an intermediate of the gas-phase silylation Ir(acac)(cod) + SiH2Cl2 → Ir(SiHCl2)(cod) + Hacac (singlet, whose only reacting bonds are the old Ir-O and the new Ir-Si; Hacac: acetylacetone (enol), acac: acetylacetonate, cod: 1,5-cyclooctadiene) was studied in PW6B95-D3(BJ)//ωB97X-D3(BJ) (remark: not checked against measurements), where its ΔH(298 K) relative to separated reactants equals -68.3 kJ/mol.
The band of the antisymmetric C-H stretch of CH2 bonded to two C (2 modes per cell) at the reacting site after the step O-H* + SiMe3(NC4H8) → O-SiMe2(NC4H8)* + CH4 on amorphous SiO2 with 4.1 OH per nm² (1.5 nm² cell) was studied in r2SCAN+rVV10 (remark: one small patch, and a learned potential made the glass; the product may have lower forms), where its mean bond distance of the stretching bonds equals 1.092 Å, its Cartesian force constant of the bonded pair projected onto the bond axis equals 30.1 eV/Å² and its participation of the named motion in the band equals 73 %.
The removal of one surface atom as H2O(g) on hydroxylated bixbyite Y2O3(111), with 3.1 bridging OH per nm², after adsorbing 1.0 HCl per nm² (1.94 nm² cell) was studied in rev-vdW-DF2//r2SCAN+rVV10 (remark: not checked against measurements; a rebuilt layer, which a real surface needn't reach; an upper bound), where its lowest removal energy found among the sites, with any ligands supplied by the surface equals 1.83 eV.
Within DD-PBE0 on HSE06 geometries, a molybdenum substitutional on titanium (MoTi) in antiferrodistortive SrTiO3 (charge 0, spin 1, about C4h symmetry, nucleus: Ti with 6 O at 1.93 to 2.00 Å, 3.93 Å from the atom with the most spin, mean of 4 alike) (remark: hardly checked against measurements for such a metal; some of the distortion may be the host's own; the orbital term is left out, and may be large) is found to have an A_dip(⁴⁷Ti) (A∥ = A_iso + 2A_dip) of 0.32 MHz.
Within LAK on r2SCAN geometries, a Zn atom (neighbours O at 1.92, 1.94 and 1.95 Å; H at 1.71 Å; nearest metal Zn at 2.92 Å; 1.71 Å from the defect) at interstitial H (charge -1; as H on metal; nearest metals Zn at 1.7 Å, Zn at 1.7 Å, Zn at 1.7 Å, Zn at 3.3 Å and Zn at 3.4 Å) in non-crystalline In-Zn oxide of metal composition In:Zn = 1:5 (remark: such values missed their lab check; a learned potential made the glass; usually not the lowest form at this charge; the sign means little, as η is near 1) is found to have a QCC C_Q for Zn-67 of 21.2 MHz and a η (EFG) of 0.90.
The vacancy–boron complex (VGe–BGe) in Ge (spin-polarized, total moment 0 μB at charge state -1 and 1 μB at charge state -2) was studied in HISS (remark: the spin is unsure; the pair isn't bound at some charges; such barriers missed their lab check, and real ones can be far lower), where its Marcus barrier for conduction-band electron capture by the -1 charge state equals 0.38 eV.
Within LAK ΔSCF on r2SCAN geometries, an In atom (with a share of the trapped electrons; neighbours O at 2.07, 2.14, 2.15 and 2.61 Å; nearest metal Ga at 2.65 Å; 1.69 Å from the defect) at an O vacancy with one H 3.2 Å away (charge -1; as H on metal; the missing O was bonded to 1 In and 2 Ga; the metals nearest to the vacant site are In at 1.7 Å, Ga at 1.7 Å, Ga at 2.2 Å, Ga at 2.6 Å and Ga at 3.5 Å) in amorphous In-Ga oxide (In:Ga = 1:1) (remark: not checked against measurements; a learned potential made the glass; metals trap two of the electrons, and in HSE06 such forms are almost never as stable as charge +1; includes a lasting rearrangement of the glass; without the cell's charged background, about 0.2 eV higher per unit of positive charge) is found to have an E_B(In 3d) − ⟨E_B(In 3d, defect-free film)⟩ of -0.34 eV.
the aqueous conversion of [Zr(C2H4NO2)(OH)2(H2O)3]⁺ (pentagonal bipyramidal, singlet, ligand bound by 1 amine N and 1 carboxyl O) to [Zr(C2H5NO2)(OH)3(H2O)]⁺ (octahedral, singlet, ligand bound by 2 carboxyl O, protonated at amine N) (balanced by liquid water; ligand, in any protonation state: glycinate) was studied in r2SCAN-D4/SMD//B3LYP-D4 with no outer waters (remark: not checked against measurements), where its standard Gibbs energy difference (products − reactants) at 25 °C equals 0.8 kJ/mol.